Simulation summary

transition-state theory on r²SCAN+rVV10 gives the reaction Si-O + NH3 → Si-NH2 + H-O of one molecule with one Si-O bond in glassy Zn₂SiO₄ (at a representative 1.61 Å Si–O bond, with the attacked Si coordinated by 4 O, and the leaving O by 1 Si and 2 Zn at 108° and 143° to that bond) (remark: not checked against measurements; a learned potential made the glass; other bonds change too; the search is unsure in glasses with a metal; the attacked bond doesn't fully break; no tunnelling or back reaction) a decadic logarithm of the rate in s⁻¹, normalised per bond, with the dissolved molecules in equilibrium with 1 bar of gas at 400 °C of -9.9 and a decadic logarithm of the rate in s⁻¹, normalised per bond, with the dissolved molecules in equilibrium with 1 bar of gas at 900 °C of -3.6.
transition-state theory on r²SCAN+rVV10 predicts that the reaction Nb-O + HF → Nb-F + H-O of one molecule with one Nb-O bond in glassy Nb₂O₅ (one representative bond, d(Nb–O) = 1.9 Å, forming ∠Nb–O–Nb = 106° and 131°, attacked Nb bound to 6 O, leaving O to 3 Nb) (remark: not checked against measurements; a learned potential made the glass; other bonds change too; the search is unsure in glasses with a metal; the attacked bond doesn't fully break; no tunnelling or back reaction) has a decadic logarithm of the rate in s⁻¹, normalised per bond, with the dissolved molecules in equilibrium with 1 bar of gas at 400 °C of 4.5 and a decadic logarithm of the rate in s⁻¹, normalised per bond, with the dissolved molecules in equilibrium with 1 bar of gas at 900 °C of 4.9.